Ra2PbMoO6 (C2/m) was studied in HSE06 hybrid DFT, where its calculated Eg (direct) equals 2.40 eV, its ρ equals 8.56 g/cc and its E_hull (compound itself excluded from the hull) equals 78 meV per atom.
Within r2SCAN meta-GGA, BaMn2Cr2F12 (R3m) is found to have a formation energy of -3.21 eV/atom.
Ba5Mn3Ru2O15 (R-3m) was studied in r2SCAN+U, where its calculated Eg (direct) equals 1.02 eV.
Within r2SCAN+U, LuFe2CrO6 (P1) is found to have a shear modulus μ of 93 GPa and an E of 243 GPa.
Cs2K2LiInSn3 (Cc) was studied in r2SCAN meta-GGA, where its V/N equals 40.9 Å³ per atom.
Within r2SCAN meta-GGA, Ti5Fe2AlC5 (P4/mmm) is found to have a V/N of 10.8 Å³ per atom.
Within r2SCAN meta-GGA, SiTe3 (P41) is found to have a formation energy of -0.08 eV/atom.
Within r2SCAN meta-GGA, MnInAl2 (P4/nmm) is found to have a V/N of 17.5 Å³ per atom.
MoO (P-3m1) was studied in r2SCAN meta-GGA, where its ρ equals 7.19 g/cc, its E_coh per atom equals 5.61 eV/atom and its D(EF) equals 0.213 per eV per atom.
CrRuTe3 (Pm) was studied in r2SCAN+rVV10, where its V/N equals 23.2 Å³ per atom.
Within r2SCAN meta-GGA, Sr4ZnO5 (P-3m1) is found to have a calculated bandgap of 2.58 eV.
Within r2SCAN meta-GGA, the Fe3Ni24Ge4Sb (100) surface (Pm-3m) is found to have a surface energy per unit area of 2.28 J/m2.
SnVF4 (P21/c) was studied in r2SCAN+U+rVV10, where its calculated bandgap equals 0.00 eV.
Within r2SCAN+rVV10, orthorhombic Pb3O4 (Pbam) is found to have a shear modulus μ of 14 GPa and an E of 37 GPa.
Within r2SCAN meta-GGA, NaBeNi4Al6O18 (P21/m) is found to have a ρ of 4.39 g/cc, an E_hull (compound itself excluded from the hull) of 72 meV per atom and an E_coh per atom of 5.47 eV/atom.
Within r2SCAN meta-GGA, TcFeRuSi (F-43m) is found to have a shear modulus μ of 136 GPa and an E of 349 GPa.
Y2Cu2MgS5 (C2/m) was studied in r2SCAN+rVV10, where its ρ equals 4.45 g/cc, its E_hull (compound itself excluded from the hull) equals 23 meV per atom and its E_coh per atom equals 5.03 eV/atom.
PdTe2 (R-3m) was studied in r2SCAN meta-GGA, where its average energy of the filled Pd d states equals -3.96 eV.
Within r2SCAN meta-GGA, Sr2MoOS3 (P1) is found to have a V/N of 21.4 Å³ per atom.
CuSiO3 (P21/c) (double counting: following, bands: r2scan, kelvin: 600) was studied in r2SCAN+DMFT at 600 K with no U on the anions, paramagnetic, where its largest persistent on-site moment along one axis in the paramagnetic DMFT solution equals 0.82 μB and its highest DMFT-calculated instantaneous local moment along the quantization axis equals 0.91 μB.
Within r2SCAN+rVV10, the MgCN2 (100) surface (Pnma) is found to have a surface energy per unit area of 0.74 J/m2.
Within r2SCAN+rVV10, SbB2CO6 (P21/c) is found to have a calculated Eg (direct) of 2.45 eV.
Within r2SCAN+U, Ca3Co2O5 (P2/m) is found to have a ρ of 4.08 g/cc and an E_hull (compound itself excluded from the hull) of 77 meV per atom.
MgFeMo2O8 (P2) was studied in r2SCAN+U, where its formation energy equals -2.12 eV/atom.
Within r2SCAN meta-GGA, Ca3LaNi2Co2N4 (P-4) is found to have a magnetic moment of 0.24 Bohr magnetons per atom.
SrTiNb2N5 (Amm2) was studied in r2SCAN meta-GGA, where its V/N equals 13.1 Å³ per atom.
Mn2SiO4 (Pnma) was studied in r2SCAN+U, where its calculated Eg (direct) equals 2.80 eV.
Within r2SCAN meta-GGA, BaMnTaN3 (I4mm) is found to have a maximum on-site magnetic moment of 2.31 μB, a net magnetization of 0.00 T and an energy of the lowest non-ferromagnetic order relative to the ferromagnetic state of -167 meV per magnetic atom.
Sr2Mo2O5 (Cmmm) was studied in r2SCAN meta-GGA, where its V/N equals 13.1 Å³ per atom.
The (100) surface of Ti3MnFe2N (Fd-3m) was studied in r2SCAN meta-GGA, where its surface energy per unit area equals 2.79 J/m2.
BaNi(SeO4)2 (R-3) was studied in r2SCAN+U, where its shear modulus μ equals 34 GPa and its E equals 84 GPa.
Within r2SCAN meta-GGA, Sc9B (P6322) is found to have a V/N of 23.6 Å³ per atom.